Calculated properties

## Fe-Co-Al compound Fe5Co6Al (I4/mmm, no. 139), (116) facet
r²SCAN results
surface energy per unit area: 2.67 J m⁻²

## KLaTiNbO6(100) (F-43m, no. 216)
r²SCAN results
surface energy per unit area: 1.16 J m⁻²

## ordered GaSb0.5P0.5(110) (P-4m2, no. 115)
r²SCAN results
surface energy per unit area: 0.77 J m⁻²

## La-Mg-Cu compound LaMg4Cu (P-62m, no. 189), (30-31) facet
r²SCAN results
surface energy per unit area: 0.96 J m⁻²

## ordered Hf0.875Zr0.125O2(101) (P-1, no. 2)
r²SCAN results
surface energy per unit area: 1.50 J m⁻²

## bismuth indium sulfide BiInS (C2/m, no. 12), (100) facet
r2SCAN+rVV10 results
surface energy per unit area: 0.18 J m⁻²

## magnesium cadmium zinc sulfide MgCdZn2S4 (I-42m, no. 121), (110) facet
r2SCAN+rVV10 results
surface energy per unit area: 0.67 J m⁻²

## zirconium lead nitride Zr2PbN (P63/mmc, no. 194), (0001) facet
r²SCAN results
surface energy per unit area: 1.24 J m⁻²

## silver zinc indium sulfide AgZn2InS4 (I-4, no. 82), (103) facet
r²SCAN results
surface energy per unit area: 0.57 J m⁻²

## ordered Mg1.5Zn0.5Au(151) (Cmmm, no. 65)
r²SCAN results
surface energy per unit area: 0.91 J m⁻²

## MgIn10O16 (R3m), (10-14) surface
r²SCAN results
remark: may be polar
surface energy per unit area: 1.34 J m⁻²

## Rb-Tl-Sn compound RbTl2Sn2 (I4/mmm, no. 139), (102) facet
r2SCAN+rVV10 results
surface energy per unit area: 0.50 J m⁻²

## Ag2SnSe2S(100) (Cmc21, no. 36)
r2SCAN+rVV10 results
surface energy per unit area: 0.25 J m⁻²

## Al2CS(0001) (P-3m1, no. 164)
r2SCAN+rVV10 results
surface energy per unit area: 0.13 J m⁻²

## Nd-Cu-Bi compound Nd5CuBi3 (P63/mcm, no. 193), (10-12) facet
r2SCAN+rVV10 results
surface energy per unit area: 1.04 J m⁻²

## zirconium cobalt germanide Zr2Co3Ge4 (Cmce, no. 64), (010) facet
r²SCAN results
surface energy per unit area: 1.66 J m⁻²